DFT results

GGA-PBEsol run on FeAlO4 (I41md), (110) surface, 8.7 Å film (remark: not the ground state) finished: mean distance to the closest neighbouring atom = 1.774 angstrom, film thickness measured between the outermost atomic centers = 8.405 angstrom, minimum nearest-neighbour distance = 1.697 angstrom
r²SCAN run on tetragonal Fe4Mo (100) (I4/m, #87), 9.6 Å thick film (remark: doubtful) finished: mean distance to the closest neighbouring atom = 2.472 angstrom, film thickness measured between the outermost atomic centers = 8.729 angstrom, minimum nearest-neighbour distance = 2.396 angstrom